{"compound": "gaseous CoCp(C2H4)2", "system": "name: (cyclopentadienyl)bis(ethylene)cobalt", "method": "binary-encounter-Bethe (BEB) theory on G0W0 levels//ωB97X-D3(BJ)", "remark": "not checked against measurements", "total EI cross section (8 eV) [Å²]": 0.183, "total EI cross section (10 eV) [Å²]": 1.05, "total EI cross section (12 eV) [Å²]": 2.46, "total EI cross section (15 eV) [Å²]": 5.30, "total EI cross section (20 eV) [Å²]": 11.0, "total EI cross section (30 eV) [Å²]": 19.6}
{"compound": "diamond cubic Si", "space_group": "Fd-3m", "system": "Al on Si's site next to interstitial O, net spin 0 μB at charge +1 and 1 μB at charge 0", "method": "r2SCAN meta-GGA", "remark": "one charge is never the lowest (negative U); one charge would lose its carrier to a band; one vibration describes it poorly; such barriers missed their lab check, and real ones can be far lower", "Eb,p (classical, CC diagram, q = 0 before capture) [eV]": 0.49}
{"compound": "the reaction HN(CH3)2* → N(CH3)2* + H* on Pt(111)", "method": "harmonic transition-state theory on optB88-vdW//rev-vdW-DF2", "remark": "the same calculation in rev-vdW-DF2 missed its lab check on barriers", "log10 k_fwd (s⁻¹) at 200 °C": 2.4, "log10 k_fwd (s⁻¹) at 300 °C": 4.3, "log10 k_fwd (s⁻¹) at 400 °C": 5.7, "log10 of the reverse rate coefficient in s⁻¹ per surface site at 300 °C, for unit coverages of the reacting species": 9.5, "log10 of the reactive sticking coefficient at 300 °C": -0.4}
{"compound": "non-crystalline In–Ga–Zn oxide with [In]:[Ga]:[Zn] = 4:2:3", "system": "O atom (of those within 4 Å) whose 1s level changes most at interstitial H (charge -1)", "method": "LAK ΔSCF on r²SCAN geometries", "remark": "not checked against measurements; a learned potential made the glass; without the cell's charged background, about 0.2 eV higher per unit of positive charge; some sites include a lasting rearrangement of the glass; most sites probably have a lower form", "average O 1s chemical shift from the mean oxygen binding energy in the defect-free film (24 sites) [eV]": -0.35, "Eb(O 1s, lowest of 24 sites) − Eb(O 1s, defect-free film mean) [eV]": -1.15, "highest of 24 site-resolved oxygen 1s binding-energy shifts, with the oxygen mean in the defect-free film taken as zero [eV]": 0.61}
{"compound": "elementary step cyclo[C(O)CCH2CHCHCCHCH]* + O* -> cyclo[C(O)CCHCHCHCCHCH]* + OH* on the Rh(100) surface", "method": "harmonic transition-state theory on optB88-vdW//rev-vdW-DF2", "remark": "the same calculation in rev-vdW-DF2 missed its lab check on barriers", "log10 of the forward reaction rate per site in s⁻¹ at unit coverages and 200 °C": 3.6, "log10 of the forward reaction rate per site in s⁻¹ at unit coverages and 300 °C": 5.3, "log10 of the forward reaction rate per site in s⁻¹ at unit coverages and 400 °C": 6.4, "log10 of the reverse rate coefficient in s⁻¹ per surface site at 300 °C, for unit coverages of the reacting species": 4.4}
{"compound": "amorphous In-Ga oxide (In:Ga = 2:1)", "system": "O atom (neighbours Ga at 1.87 Å (which has 5 O), In at 2.17 Å (6 O), In at 2.28 Å (6 O), In at 2.41 Å (6 O)), defect-free, quenched sample 8, 1 eV broadening, energy scale calibrated to ZnO's measured peak", "method": "LAK with a full core hole on r²SCAN geometries", "remark": "such values missed their lab check; a learned potential made the glass", "O K-edge XANES onset energy at σ = 0.25 Mb [eV]": 532.24, "centroid energy of the O K-edge absorption spectrum between 528 and 548 eV [eV]": 538.27, "X-ray absorption peak energy Ep (O K edge, 1st of 2 peaks) [eV]": 534.2, "position of the 2nd of 2 oxygen K-edge absorption peaks [eV]": 539.9}
{"compound": "c-boron nitride", "system": "substitutional magnesium impurity at the boron site, most favourable atomic arrangement for each defect charge", "method": "HSE06 hybrid DFT", "remark": "not checked against measurements", "relaxation volume of the defect with charge 0 [Å^3]": 9.9, "slope of the defect formation energy versus biaxial strain in the (001) plane (tensile positive) for charge state 0 [meV/%]": -390, "minimum ∂E_form/∂ε over orientations, uniaxial tension along [110] with lateral relaxation, charge state 0 [meV/%]": -214, "strain derivative of the defect formation energy for uniaxial stress along [110] (tensile strain positive), charge state 0, maximum over defect orientations [meV/%]": -180}
{"compound": "gaseous SnMe2(NMe2)", "system": "name: (dimethylamido)dimethyltin", "method": "CCSD(T)//ωB97X-D3(BJ)", "remark": "not checked against measurements", "ionisation energy (vertical) [eV]": 6.63, "AIE [eV]": 5.97, "vertical electron affinity [eV]": 1.13, "EA (adiabatic) [eV]": 1.76, "negative-ion vertical detachment energy [eV]": 2.41}
{"compound": "gas-phase dissociative ionization e⁻ + W(CO)4(NCMe) → W(CO)4⁺ + MeCN + 2 e⁻", "system": "NCMe: acetonitrile", "method": "r²SCAN-D4//ωB97X-D3(BJ)", "remark": "not checked against measurements", "thermodynamic threshold energy at 0 K [eV]": 10.08}
{"compound": "rutile SnO2", "space_group": "P42/mnm", "system": "C on O's site, net spin 1 μB at charge +5 and 0 μB at charge +4, in a metastable form at charge +5", "method": "HISS", "remark": "it has rearranged away from the named sites; one charge is never the lowest (negative U); the same atoms are lower as another defect; a lower electronic state was found; an unsure charge correction; other motions may carry the capture; such barriers missed their lab check, and real ones can be far lower", "activation barrier for capture of an electron at charge +5, Marcus model [eV]": 0.08}
{"compound": "wurtzite AlN", "space_group": "P63mc", "system": "Cr on Al's site, charge +2, spin 1/2, about Cs symmetry, nucleus: Cr with 4 N at 1.79 to 1.81 Å, part of the defect and with the most spin", "method": "PBEsol on HSE06 geometries", "remark": "transition-metal guests' couplings missed their lab check; the orbital term is left out, and may be large", "⁵³Cr isotropic HFCC a_iso [MHz]": 21.1, "anisotropic hyperfine constant b of ⁵³Cr (A∥ = a + 2b) [MHz]": 22.0}
{"compound": "polar orthorhombic (Pca21) Hf0.5Zr0.5O2 with Ga on 3.12% of the cation sites and P on 3.12% of the cation sites", "system": "stress-free, one quasi-random Hf15Zr15GaPO64 cell", "method": "r²SCAN+rVV10", "Born effective charge Z* of Ga (average) [e]": 3.55, "Born effective charge Z* of Hf (average) [e]": 5.23, "Born effective charge Z* of Zr (average) [e]": 5.31, "Born effective charge Z* of P (average) [e]": 4.14, "Born effective charge Z* of O (average) [e]": -2.59}